First-principles data

## wurtzite-stannite Cu2ZnSiS4 (010) on an orthorhombic MoO3 (100) substrate
r2SCAN+rVV10 results
work of interfacial separation: 0.279 J/m²
shortest distance across the interface: 2.94 Å
potential step due to the interface dipole: -1.40 eV

## Fm-3m SnTe(110) on I-42d CuInSe2(101)
r2SCAN+rVV10 results
work of interfacial separation: 0.523 J/m²
shortest distance across the interface: 2.76 Å
potential step due to the interface dipole: -0.574 eV